Computed values

When B on Si's site next to S on Si's site in diamond cubic Si (Fd-3m) (charge +1, C3v symmetry) is calculated with HSE06 at r2SCAN's lattice, the mean bond length d_B–Si from the defect B to its 3 nearest Si atoms (64-atom host supercell, 1×1×1 k-mesh) is 2.050 Å and the mean bond length d_S–Si from the defect S to its 3 nearest Si atoms (64-atom host supercell, 1×1×1 k-mesh) is 2.332 Å.

We ran RPBE at r2SCAN's lattice on B on C's site next to F on C's site in 4H-SiC (P63mc) (4H polytype, charge +2, Cs symmetry) and found that its average distance between the defect B atom and 3 neighboring Si atoms is 1.888 Å and its bond length r(F–Si) in the defect centre is 1.925 Å.

We ran r2SCAN meta-GGA on the B interstitial in zinc-blende Si₀.₅Ge₀.₅ (alloy with long-range order, defect charge -1, defect symmetry Cs) (remark: the defect has a further local mode, which wasn't calculated; may depend on the cell's size and k-points) and found that its average distance between the defect B atom and 3 neighboring Si atoms is 2.038 Å and its total magnetic moment (spin contribution) is 0 μB.